DFT results

Crystal & Symmetry & Theory & Remark & Highest zone-center phonon [cm-1] \\
\hline
ZrTaC$_2$ & R$\bar{3}$m, #166 & DFT-r2SCAN & without LO-TO splitting & 697 \\
BaFe(AsO$_4$)$_2$ & C2/m, #12 & r2SCAN+U & without LO-TO splitting & 888 \\
K$_3$ZrIr$_2$O$_9$ & P6$_3$/mmc, #194 & DFT-r2SCAN & without LO-TO splitting & 861 \\
Cu$_2$MnCr$_3$Se$_8$ & R$\bar{3}$m, #166 & DFT-r2SCAN & without LO-TO splitting & 286 \\